Calculated properties

| formula | symmetry | system | functional | remark | result |
|---|---|---|---|---|---|
| (110) InPdPtCa surface | F-43m | film thickness 7.1 Å | r2SCAN+SOC | - | workfunction 3.4 eV |
| Hf3S4Se2 | P31m | - | HSEsol | - | computed minimum direct energy gap 2.329 eV |
| Co4InO8 | F-43m | - | PET-OMat-S (machine-learned potential) | - | lowest Γ-point phonon frequency excluding acoustic modes (imaginary reported as negative) 154.6 cm^-1 |
| Sr2AgGa4Ge3 | C222 | As substituting for Ge (4-fold site), 1 in 9 | DFT (PBEsol) | - | substitution energy 0.0 eV |
| AlSc2Cu3SiSe8 | P-4 | - | PET-OMat-S (machine-learned potential) | - | cell volume per atom 24 Å³/atom |
| ordered Mg0.5Zn0.5Sc2Ag | R-3m | In_{Mg}, 1 in every 4 substituted | r2SCAN meta-GGA | - | substitution energy -1.1 eV |
| theta-Al2O3 | - | Ge_{Al} (4-fold site), 1 in every 24 substituted | DFT (PBEsol) | - | net spin magnetization integrated over the cell 1 Bohr magnetons; maximum atom-resolved spin moment 0.157 Bohr magnetons |
| Ni6PtFe7 | P4/mmm | - | EAM (force field) | - | G_H 48.14 GPa; VRH Young's modulus 129.8 GPa; elastic stiffness c11 246.1 GPa; elastic stiffness c12 58.59 GPa; elastic stiffness c13 133.3 GPa; elastic stiffness c33 146.4 GPa |
| ordered Sn0.5Ge0.5 | P-4m2 | - | r2SCAN meta-GGA | - | electronic DOS in a window of about ±0.4 eV centered on the Fermi energy 0.097 states/eV per atom |
| Ni2In-type AlZr2 | - | - | rev-vdW-DF2 | - | cell volume per atom 21 Å³/atom |
| CoRhAs2P2 | Pc | - | MACE-MPA-0 (machine-learned potential) | - | G_H 84.79 GPa; VRH Young's modulus 216.5 GPa; ω_max(Γ) of the simulation cell 402.8 cm^-1; enthalpy of mixing ΔH_mix from the P21/c end members RhAsP and CoAsP 19.45 meV per atom; VRH Poisson's ratio 0.277; isotropic aggregate V_P 6.408 km s⁻¹ |
| (001) NbTiSi4 surface | C2/m | film thickness 14.3 Å | DFT (PBEsol) | - | workfunction 4.5 eV |
| ordered W0.4Mo0.6SSe | Cm | two-dimensional structure, 2L | rVV10 | doubtful | electron affinity (EA) 4.4 eV |
| RaB2SnO6 | R-3 | P_{O}, 1 in every 18 substituted | r2SCAN+D3(BJ) | doubtful: it includes the strain energy of another functional's geometry | substitution energy 6.4 eV |
| ZnAuPdSc | F-43m | - | PET-OMAD-S (machine-learned potential) | - | G_H 25.05 GPa; VRH Young's modulus 70.49 GPa; elastic stiffness c11 138.4 GPa; elastic stiffness c12 120.1 GPa; elastic stiffness c44 47.69 GPa; VRH Poisson's ratio 0.407 |
| LiMnF4 | P21/c | (110) surface, 8.5 Å film | r2SCAN meta-GGA | - | VBM depth below vacuum 7.0 eV |
| ordered Mg0.5Zn0.5O | P63mc | neutral Cu_{i}, 32-site supercell, all Δμ = 0 relative to the elemental phases | DFT-LDA | doubtful: it includes the strain energy of another functional's geometry | defect formation energy 3.5 eV |
| GaZnFe4 | C2/m | - | DFT (PBEsol) | - | bulk modulus K 181 GPa |
| Bi3Te2S | P-3m1 | Ti substituting for Bi (next to 3 Bi), 1 in 18 | HSEsol | - | computed widest gap in the density of states around E_F 0.211 eV; computed HOMO-LUMO energy gap ΔE_HL 0.000 eV; maximum atom-resolved spin moment 0.088 Bohr magnetons |
| (100) Zn3Ca2 surface | Immm | film thickness 4.4 Å | HSE06 hybrid DFT | - | workfunction 2.8 eV |
| BaSiS3 | C2/m | - | mTASK | - | median optical transition energy 9.136 eV |
| Te2O3F2 | P-1 | sheet, 1 layer | HISS+SOC | - | computed minimum direct energy gap 5.558 eV |
| W3MoS2Se4Te2 | P3m1 | As substituting for Se (site 3 of 4), 1 in 12 | DFT-LDA | doubtful | net spin magnetization integrated over the cell 0.000 Bohr magnetons; maximum atom-resolved spin moment 0.000 Bohr magnetons |
| Bi4SeTe5 | C2/m | (010) surface, 6.5 Å film | DFT (PBEsol) | - | surface energy 0.4 J m⁻² |
| Ga9AgY2 | P4/mmm | neutral Vac_{Ga} (site 2 of 4), 24-atom supercell | r2SCAN meta-GGA | - | electronic DOS in a window of about ±0.4 eV centered on the Fermi energy 0.350 states/eV per atom |
| (001) ordered Si0.5Sn0.5 surface | Pnnm | 10.6 Å layer with hydrogen surface passivation | LAK | - | computed minimum direct energy gap 1.680 eV |
| TiGe3O8 | P2/m | neutral O interstitial, 48-atom cell | DD-RSH-CAM | - | computed widest gap in the density of states around E_F 4.647 eV; computed HOMO-LUMO energy gap ΔE_HL 4.647 eV |
| Ba2RhAgN | P4/mmm | - | DFT (PBEsol) | - | electronic DOS in a window of about ±0.4 eV centered on the Fermi energy 0.395 states/eV per atom |
| SnSr2O4 | P42/ncm | Cu_{Sn}, 1 in every 4 substituted | r2SCAN meta-GGA | - | net spin magnetization integrated over the cell 1 Bohr magnetons; maximum atom-resolved spin moment 0.518 Bohr magnetons |
| (010) Bi2Mn2Ca surface | P21/m | film thickness 6.1 Å | DFT-LDA | not the ground state; doubtful: it includes the strain energy of another functional's geometry | surface energy 0.9 J m⁻² |
| LuWO4Cl | P-1 | Te substituting for Cl, 1 in 4 | DFT (PBEsol) | - | computed widest gap in the density of states around E_F 1.104 eV; computed HOMO-LUMO energy gap ΔE_HL 0.578 eV |
| PdNi3Co4Fe2 | P1 | - | DFT (PBEsol) | - | electronic DOS in a window of about ±0.4 eV centered on the Fermi energy 1.104 states/eV per atom; near-E_F spin polarization -55.15 %; maximum atom-resolved spin moment 2.564 Bohr magnetons; enthalpy of mixing ΔH_mix from the C2/m end members FeCo2Ni2 and FeCo2Pd2 12.47 meV per atom |